formula	symmetry	system	method	remark	static dielectric constant	measured
Y2O3	Pbcn	at 20 GPa	r²SCAN	-	16.8	Y2O3 (Ia-3): static permittivity = 15 (gate dielectric)
w-BN	P63mc	+2.25% shear, axes [1-100] and [11-20]	r²SCAN	-	6.9	unstrained BN (cubic): static permittivity = 7.1 (polycrystal, 298 K, hot-pressed compact of crystallites, infrared reflectivity oscillator analysis)
K3RbBr4	Cmmm	on the lattice of K3RbCl4	r²SCAN	-	4.1	-
ordered K0.5Na0.5TlO	Cm	-	r²SCAN	-	9.6	-
Mg2CdZnSe4	Cm	+1.6% biaxial strain in the (001) plane, other dimensions held	GGA-PBEsol	-	9.2	-
K2MgGeO4	I-4	-	r²SCAN+D3(BJ)	-	7.8	-
Ba6STeSe4	C2/m	-	GGA-PBEsol	-	14.4	-
CaPbMo2O8	I-4	-	GGA-PBEsol	-	17.1	-
Ca3PBr3	Pm-3m	under uniaxial strain of -1% in the [001] direction	GGA-PBEsol	-	11.3	-
Sc2InGa3N6	Pm	-	GGA-PBEsol	doubtful	73.7	-
LiCdPS4	I-4	fixed LiCdPSe4 cell	r²SCAN	-	8.6	-
BaSiF6	Fm-3m	-	GGA-PBEsol	-	4.7	-
CaSc2ZrO6	R3	+1.2% shear strain between [11-20] and [0001]	GGA-PBEsol	-	18.7	-
GaTaO4	Cmmm	-	GGA-PBEsol	-	39.6	-
KNa2CaH5	Immm	-	r²SCAN+D4	-	69.2	-
Na2CdCl4	Cmmm	-	r²SCAN	-	5.4	-
BaSnF6	R-3m	+1% uniaxial strain along [11-20]	GGA-PBEsol	-	10.7	-
CaBiAsO6	P312	-	r²SCAN	-	11.3	-
ordered MgSiP1.5As0.5	C2	-	GGA-PBEsol	doubtful	11.7	-
wurtzite GaP	P63mc	-	r²SCAN	-	11.1	GaP (cubic, F-43m): static permittivity = 11.1
ordered Cs0.25Rb0.25K0.5Cl	P2/m	-	r²SCAN	-	5.1	-
LiAgGa2Se3Te	P1	fixed LiAgAl2Se3Te cell	GGA-PBEsol	doubtful	10.8	-
Al2Se5	I4/m	+2% uniaxial strain along [100], other dimensions held	GGA-PBEsol	-	20.0	-
CaBiBS4	C2/m	-	r²SCAN	-	28.2	-